Calculated properties

1. gas-phase ion-pair formation e⁻ + Sn(hmds)(OH) → Sn(OH)⁺ + hmds⁻ + e⁻, hmds: bis(trimethylsilyl)amido: PBE0-D3(BJ)//ωB97X-D3(BJ) (remark: not checked against measurements) thermodynamic threshold energy at 0 K 7.72 eV
2. gas-phase dissociative electron attachment e⁻ + Sc(vinyl)3 → Sc(vinyl)2 + C2H3⁻: r2SCAN-D4//ωB97X-D3(BJ) (remark: not checked against measurements) thermodynamic threshold energy at 0 K 2.95 eV
3. THF-loss channel leading to MoCl5⁻ in gas-phase DEA to MoCl5·THF, thf: tetrahydrofuran: ωB97M-V//ωB97X-D3(BJ) (remark: not checked against measurements) thermodynamic threshold energy at 0 K -3.50 eV
4. the gas-phase dissociative ionization e⁻ + SbH2(NHtBu) → SbH(NHtBu) + H⁺ + 2 e⁻: ωB97M-V//ωB97X-D3(BJ) (remark: not checked against measurements) thermodynamic threshold energy at 0 K 16.10 eV